Simulation summary

When the neutral point defect V(Sn) in Ca3PtGa3Sn2 intermetallic in P31m, no. 157 (27-atom cell) is calculated with r²SCAN, the N(E) within ~0.4 eV of E_F is 0.332 states/eV per atom. We ran r2SCAN+SOC on the neutral point defect N(i) in Ca5Y3S8 (calcium yttrium sulfide) in R-3m, no. 166 (32-atom cell) and found that its N(E) within ~0.4 eV of E_F is 0.182 states/eV per atom. We ran DFT-LDA on CrTaC2 in P4/mmm (remark: doubtful: it includes the strain energy of another functional's geometry) and found that its heat of formation is -0.14 eV per atom. When the (100) surface of HfTaNb in I4mm (6.7 Å film) is calculated with HISS (remark: doubtful: it includes the strain energy of another functional's geometry), the specific surface energy is 2.26 J m-2. When a sheet of TaNi2Te3 in P21/m (1 layer) is calculated with r2SCAN+D3(BJ), the cleavage energy is 0.46 J m-2. When the neutral point defect Ta(i) in TaNb2MoS8 (tantalum niobium molybdenum sulfide) in Cm, no. 8 (24-atom cell) is calculated with rVV10 (remark: doubtful: the cells may differ in a second way, such as a distortion that only some of them made, so their differences needn't come from the stated change), the N(E) within ~0.4 eV of E_F is 0.449 states/eV per atom. We ran GGA-PBEsol on K2In3 intermetallic in I4/mmm, no. 139 and found that its crystallographic density D_x is 4.028 g/cc, its average nearest-neighbour interatomic distance is 3.120 Å, its lattice constant a is 6.783 Å, its unit-cell parameter c is 15.15 Å and its avg. distance from K to its 12 NNs is 3.913 Å. When a two-dimensional structure of HfPt2S6 (hafnium platinum sulfide) in R-3, no. 148 (3 layers) is calculated with HISS+SOC, the computed energy band gap is 2.70 eV. When ordered Cd0.6Zn0.4Te in Cm, no. 8 is calculated with PET-OMAD-S (machine-learned potential), the heat of formation is -0.38 eV per atom. We ran GGA-PBEsol on the (1 0 0) surface plane of SrPtGa3 intermetallic in Cmcm, no. 63 (12.6 Å film) and found that its specific surface energy is 1.24 J m-2. We ran SevenNet-0 (machine-learned potential) on the point defect Sn(Bi) in a sheet of CuZnBi intermetallic (1 in 8) and found that its ΔE_sub is 0.13 eV. When the (1 0 0) surface plane of MgIrZn2 intermetallic in I-4m2, no. 119 (5.6 Å film) is calculated with r²SCAN, the workfunction is 4.25 eV. When the (100) surface of LaAgGa2Al in I-4m2 (4.3 Å film) is calculated with SG4, the workfunction is 3.74 eV. We ran HSE on the (1 0 0) surface plane of La5CoAu2 intermetallic in Pbam, no. 55 (9.0 Å film) (remark: doubtful: it includes the strain energy of another functional's geometry) and found that its specific surface energy is 0.64 J m-2. We ran r²SCAN on the (1 1 0) surface plane of TaPd intermetallic in P4/mmm, no. 123 (3.9 Å film) and found that its specific surface energy is 2.41 J m-2. When a two-dimensional structure of GaSF in R3m, no. 160 (1 layer) is calculated with rVV10 (remark: doubtful), the ionization potential (IP) is 7.13 eV. When the point defect P(N) in θ-tantalum mononitride (1 in 18) is calculated with HSE, the N(E) within ~0.4 eV of E_F is 0.030 states/eV per atom. When the (1 0 0) surface plane of RhPdAs (rhodium palladium arsenide) in P4/nmm, no. 129 (7.7 Å film) is calculated with r²SCAN, the N(E) within ~0.2 eV of E_F is 0.480 states/eV per atom. We ran r²SCAN on the point defect Pb(Al) (next to 4 Ag and 8 Al) in Ag6Al5 intermetallic in Cm, no. 8 (1 in 15) and found that its ΔE_sub is 1.27 eV. When the point defect Ge(Al) (site 2 of 5) in ordered In0.375Al0.625P0.125As0.875 in Cm, no. 8 (1 in 15) is calculated with DFT-LDA, the computed ε(lowest unoccupied) − ε(highest occupied) is 0.000 eV. When the point defect Ni(Pt) in TaPt intermetallic in P4/nmm, no. 129 (1 in 16) is calculated with PET-OMat-S (machine-learned potential), the ΔE_sub is 0.80 eV. When a (010)-oriented film of MgTiAu4 intermetallic (about 9 Å thick ({001} on the underlying tetragonal axes), with Hg for the outermost Au) is calculated with vdW-DF-cx, the N(E) within ~0.2 eV of E_F is 0.803 states/eV per atom. We ran r²SCAN on HfNb2WN2 (hafnium niobium tungsten nitride) in P4mm, no. 99 and found that its N(E) within ~0.4 eV of E_F is 0.632 states/eV per atom. When LuTeH in P-6m2, no. 187 is calculated with r2SCAN+D3(BJ)-ATM+SOC, the computed smallest valence-to-conduction band gap at the same k-point is 1.638 eV. When the neutral point defect V(H) in CeIrAlH2 (cerium iridium aluminum hydride) in P6_3/mmc, no. 194 (30-atom cell) is calculated with GGA-PBEsol (remark: doubtful), the total magnetic moment per cell is 2.324 μ_B. When the point defect Pd(Fe) (4-fold site) in Fe5B2Si in Fmmm, no. 69 (1 in 20) is calculated with HSE, the N(E) within ~0.4 eV of E_F is 0.279 states/eV per atom, the degree of spin polarisation around E_F is -26.12 %, the total magnetic moment per cell is 50.28 μ_B and the maximum spin magnetic moment on a single atom is 2.959 μ_B. When a (110)-oriented film of PdSn intermetallic (about 10 Å thick, with Si for the outermost Sn) is calculated with HISS, the workfunction is 4.54 eV. As measured, undoped Li2B4O7 (I41cd) has an optical gap of 7.3 eV (absorption edge). We ran DSH on the point defect F(O) (site 3 of 4) in dilithium tetraborate in I4_1cd, no. 110 (1 in 28) (remark: doubtful) and found that its computed widest DOS gap near the Fermi level E_F is 5.048 eV. When Ca substituting for Sr in Sr3Ta4O12 in Im-3 (1 in 6) is calculated with MACE-MPA-0 (machine-learned potential), the ΔE_sub is 0.37 eV. We ran HSE on HfNb3Ag4Ge8 (hafnium niobium silver germanide) in I4mm, no. 107 and found that its computed energy band gap is 0.00 eV. When the (1 0 0) surface plane of RbBi2Br7 (rubidium bismuth bromide) in P-1, no. 2 (14.7 Å film) is calculated with HISS, the computed energy band gap is 3.53 eV. We ran HSE on the neutral point defect C(i) in Ti8GaC4 (titanium gallium carbide) in I4/m, no. 87 (26-atom cell, from the pure elements) (remark: doubtful: it includes the strain energy of another functional's geometry) and found that its energy of formation is -0.48 eV.